* CuCdO₂ in C2/m: r2SCANh theoretical least direct gap 1.97 eV, density 7.31 g/cm³, energy above competing phases 50 meV/atom
* Mg₇Fe₂₂O₄₀ in Cm: r2SCAN+U theoretical least direct gap 2.14 eV
* Mn₂GeTe₄ in P4̄m2: HSE06 theoretical least direct gap 0.78 eV
* ThAg₂P₂ in P3̄m1: HSE06 theoretical least direct gap 1.80 eV
* AlTi₃N₅ in Cm: r2SCAN theoretical least direct gap 1.80 eV
* V₅S₈ in C2/m: HSE06 theoretical least direct gap 1.10 eV
* NbSeF₂ in Cmmm: r2SCAN+rVV10 theoretical least direct gap 1.12 eV
* Cs₄Ag₂VPS₈ in F222: HSE06 theoretical least direct gap 2.47 eV, density 3.41 g/cm³
* YMnScAlO6 in P31m: HSE06 theoretical least direct gap 2.73 eV
* Mn₂(NH₃)(NH₂)N in P1̄: HSE06 theoretical least direct gap 1.50 eV
* HgMnS2 in C2/m: HSE06 theoretical least direct gap 1.67 eV
* MgCrC2O6 in C2/m: HSE06+D3 theoretical least direct gap 3.45 eV, density 2.91 g/cm³